Within r2SCAN+D4, Tb2NCl2 [P-3m1] is found to have a shear elastic modulus of 24 GPa and a modulus of elasticity in tension of 61 GPa.
Within r²SCAN, YAl3O6 [C2/c] is found to have a shear elastic modulus of 90 GPa and a modulus of elasticity in tension of 230 GPa.
Within r²SCAN, Mg7Ag2 [C2/m] is found to have a shear elastic modulus of 25 GPa and a modulus of elasticity in tension of 64 GPa.
Within r²SCAN, Ti4MnPd3 [P4/mmm] is found to have a shear elastic modulus of 57 GPa and a modulus of elasticity in tension of 153 GPa.